crystal	space group	system	method	remark	result
In$_2$SnSe$_2$Te$_2$	#44	-	DFT-PBEsol	-	density of states within about 0.2 eV of the Fermi level 0.335 states/eV per atom
InCa	#221	-	DFT (LDA)	-	density of states within about 0.2 eV of the Fermi level 0.478 states/eV per atom; mean Fermi velocity 8.630 10⁵ m/s; shear modulus (Hill average) 23.10 GPa; Young's modulus (Hill average) 58.76 GPa; elastic constant C11 54.26 GPa; elastic constant C12 37.23 GPa
PtRhV$_4$	#216	+2.4% biaxial strain in the (001) plane	DFT-PBEsol	-	density of states within about 0.2 eV of the Fermi level 0.948 states/eV per atom; energy relative to the unstrained cell 13.14 meV/atom; mean in-plane stress, positive in tension 6.535 GPa
Sr3Zn4Si2	C2/m	at 3 GPa	PBEsol+D3(BJ)	-	density of states within about 0.2 eV of the Fermi level 0.438 states/eV per atom
Zr$_2$GeC MAX phase	#194	-	WC	-	density of states within about 0.2 eV of the Fermi level 0.376 states/eV per atom
PdTa$_2$	#140	on the lattice of Ta2Ni	DFT-r2SCAN	-	density of states within about 0.2 eV of the Fermi level 0.850 states/eV per atom
Al$_5$Ni$_4$Ta	#123	+0.5% biaxial strain in the (001) plane	DFT-PBEsol	-	density of states within about 0.2 eV of the Fermi level 0.400 states/eV per atom; energy relative to the unstrained cell 0.205 meV/atom; mean in-plane stress, positive in tension 0.935 GPa
Ag$_3$Ti	#129	-	LAK	-	density of states within about 0.2 eV of the Fermi level 0.315 states/eV per atom
Al$_4$PtRh$_3$	#47	-	DFT-r2SCAN	-	density of states within about 0.2 eV of the Fermi level 0.250 states/eV per atom
AlIr$_4$Ti$_5$	#123	-	r2SCAN-L	-	density of states within about 0.2 eV of the Fermi level 1.103 states/eV per atom
inverse Heusler CoMn$_2$Ge	-	-	DFT-PBEsol	doubtful	density of states within about 0.2 eV of the Fermi level 0.836 states/eV per atom; mean Fermi velocity 1.232 10⁵ m/s; spin polarisation near the Fermi level 97.02 %; largest spin moment on one atom 2.651 μB; magnetocrystalline anisotropy (positive for an easy axis) 0.000 meV/atom; magnetocrystalline anisotropy per volume (positive for an easy axis) 0.000 MJ/m³
CuSiP$_2$	#122	-3.6% uniaxial strain along [100], other dimensions held	DFT-HSE06	-	density of states within about 0.2 eV of the Fermi level 0.407 states/eV per atom
Hg$_2$Os$_2$LaC	#123	on the lattice of LaOs2Zn2C	DFT-HSE06	-	density of states within about 0.2 eV of the Fermi level 0.358 states/eV per atom
Rh$_2$Ru$_2$WNb	#44	on the lattice of NbWRu2Co2	DFT-r2SCAN	-	density of states within about 0.2 eV of the Fermi level 1.098 states/eV per atom
AgCuNi	#74	at 4.5 GPa	DFT-r2SCAN	-	density of states within about 0.2 eV of the Fermi level 0.673 states/eV per atom
L10 RhV	-	-	DFT (LDA)	-	density of states within about 0.2 eV of the Fermi level 1.063 states/eV per atom; mean Fermi velocity 4.555 10⁵ m/s
NiRh$_2$Ru$_7$	#156	-1.5% biaxial strain in the (0001) plane	DFT-HSE06	-	density of states within about 0.2 eV of the Fermi level 0.674 states/eV per atom; energy relative to the unstrained cell 12.82 meV/atom; mean in-plane stress, positive in tension -10.99 GPa
InCo	#221	-	DFT-PBEsol	-	density of states within about 0.2 eV of the Fermi level 0.689 states/eV per atom; mean Fermi velocity 3.347 10⁵ m/s; spin polarisation near the Fermi level 32.05 %; shear modulus (Hill average) 55.41 GPa; Young's modulus (Hill average) 148.0 GPa; elastic constant C11 184.2 GPa
VMn	Imma	-	SCAN	-	density of states within about 0.2 eV of the Fermi level 0.617 states/eV per atom; mean Fermi velocity 4.606 10⁵ m/s
AlCu$_4$La$_5$	#123	-	DFT-HSE06	doubtful	density of states within about 0.2 eV of the Fermi level 0.527 states/eV per atom
SnAgAu$_2$	#123	-	HSE12s	-	density of states within about 0.2 eV of the Fermi level 0.233 states/eV per atom; mean Fermi velocity 11.72 10⁵ m/s
ordered LaCo$_2$In$_{0.5}$Ga$_{1.5}$	#115	-	DFT-r2SCAN	-	density of states within about 0.2 eV of the Fermi level 0.605 states/eV per atom
SnY$_4$SbS$_2$	#10	-2.4% biaxial strain in the (010) plane, other dimensions held	r2SCAN+SOC	-	density of states within about 0.2 eV of the Fermi level 0.286 states/eV per atom
AgAu$_8$	#139	-	DFT-r2SCAN	-	density of states within about 0.2 eV of the Fermi level 0.256 states/eV per atom
Mn$_2$MgB$_2$	#139	-	DFT (LDA)	-	density of states within about 0.2 eV of the Fermi level 0.683 states/eV per atom; spin polarisation near the Fermi level 40.12 %; largest spin moment on one atom 0.405 μB
GaFeLa$_2$C	#123	-	DFT-r2SCAN	-	density of states within about 0.2 eV of the Fermi level 0.792 states/eV per atom; spin polarisation near the Fermi level -15.80 %; largest spin moment on one atom 1.958 μB
NbAg3	Fm-3m	-	DFT-PBEsol	-	density of states within about 0.2 eV of the Fermi level 0.435 states/eV per atom; mean Fermi velocity 3.990 10⁵ m/s
FeCo3Au3	Cm	-3% uniaxial strain along [100]	DFT-PBEsol	-	density of states within about 0.2 eV of the Fermi level 0.832 states/eV per atom; spin polarisation near the Fermi level -60.31 %; largest spin moment on one atom 2.727 μB; energy relative to the unstrained cell 2.914 meV/atom; uniaxial stress, positive in tension -2.083 GPa
CaAuGa6	P4/mmm	at 15 GPa	vdW-DF	-	density of states within about 0.2 eV of the Fermi level 0.190 states/eV per atom
NiMo$_3$V$_4$	#123	-	DFT (LDA)	-	density of states within about 0.2 eV of the Fermi level 1.148 states/eV per atom; largest spin moment on one atom 0.000 μB
CoFeV$_2$	#123	on the lattice of Ti2FeCo	rMS-RPBEl	-	density of states within about 0.2 eV of the Fermi level 1.061 states/eV per atom; mean Fermi velocity 2.177 10⁵ m/s; spin polarisation near the Fermi level 62.93 %; largest spin moment on one atom 1.516 μB
Hf3V2C4N	R3m	-	DFT-r2SCAN	-	density of states within about 0.2 eV of the Fermi level 0.287 states/eV per atom